amorphous InGaZnO4 generated with a cooling rate of 3 K/ps, O atom (bonded to 1 In, 1 Ga and 2 Zn; 3.89 Å from the defect) at interstitial H (charge +1; as a hydroxyl; nearest metals In at 2.5 Å, In at 2.7 Å, In at 2.7 Å, Zn at 2.7 Å and Ga at 2.7 Å) | r2SCAN meta-GGA (remark: not checked against measurements; a learned potential made the glass; without the cell's charged background, about 0.2 eV higher per unit of positive charge; with the core hole its sign may differ) | initial-state O 1s binding-energy shift (relative to its element's mean in the defect-free film) 0.26 eV | initial-state O 1s binding-energy shift (relative to the same atom without the defect) 0.12 eV